Ga$_2$Al$_2$Y (I4/mmm) by r2SCAN meta-GGA (remark: doubtful: it relaxed to a cell whose proportions differ from the given one's by over 8%) => DOS within ~0.2 eV of E$_F$ 0.333 states/eV per atom
LaRh2AsP (I4mm) by PBEsol+DMFT => maximum dynamically screened moment of a d shell in the paramagnetic state 0.111 Bohr magnetons, largest equal-time local magnetic moment of any d shell 1.215 Bohr magnetons, m*/m$_{band}$ 1.086
Cu$_2$Rb$_2$OSe (Amm2) by HSE06 hybrid DFT => calculated lowest direct band-gap energy E$_{dir}$ 2.318 eV
CoSF (P3m1) by r²SCAN+rVV10 => volumetric mass density 4.506 g/cm^3, average nearest-neighbour interatomic distance 2.093 angstrom, a 3.067 angstrom, unit-cell edge length c 4.977 angstrom, ⟨d$_{NN}$⟩ (Co site, 6-fold coordination) 2.102 angstrom
AgPd$_2$W (P4/mmm) by EAM (force field) => mean atomic volume 16.4 Å³ per atom
LaYCu2O4 (P-6m2), 2 + 2 superlattice by rev-vdW-DF2 (remark: doubtful) => hole effective mass (harmonic mean over directions) 2.515 m₀
NiAuPb2 (P-3m1), -3.6% biaxial strain in the (10-10) plane by N12-SX => DOS within ~0.2 eV of E$_F$ 0.374 states/eV per atom, Fermi velocity averaged over the Fermi surface 10.29 10⁵ m/s
PdZn3 (Cmcm) by DFT (PBEsol) => room-temperature resistivity 10.1 uOhm cm